Compound	Space group	Functional	Calculated band gap [eV]	experiment
copper tungstate	P1̄	HSE	3.69	band gap = 2.25 eV
C₁₁H₁₉N₃O₃	P1	r2SCAN+rVV10	5.01	-